Simulation summary

When YScIn2N4 [Pmmm] is calculated with DFT (PBEsol), the lattice constant a is 3.284 Å, the lattice constant b is 4.705 Å and the lattice constant c is 6.584 Å.